DFT results

Within PBEsol, a single Ru adatom at a B step (with a triangular microfacet) of Ru(0001), with Mn in every third edge site (remark: functionals disagree on its spin; the added element's arrangement is assumed) is found to have a distance to the nearest Ru atom at the step's foot of 2.47 Å, a q_Bader at the step foot of -0.07 e and a Hirshfeld spin moment, absolute value, at the step's foot of 0.06 μ_B.